compound & space group & functional & remark & result \\
\hline
HfGa2Al & I4/mmm & TM & - & DOS near E$_F$ (about ±0.2 eV) 0.280 states/eV per atom; avg. Fermi velocity v$_F$ 7.218 10⁵ m/s \\
Ba$_3$MgO & Pm$\bar{3}$m, cubic & SevenNet-0 (machine-learned potential) & without LO-TO splitting & ω$_{max}$(Γ) 143 1/cm \\
Ca$_4$Pt & Pm$\bar{3}$m, cubic & HSE06 hybrid DFT & - & volume per atom 36.9 Å^3/atom \\
Na$_2$GeN$_2$ & I4/mmm, tetragonal & GAM & - & arithmetic mean of the Voigt and Reuss shear moduli 17.99 GPa; Young's modulus E in the Hill approximation 45.99 GPa; Poisson's ratio (Hill) 0.278 \\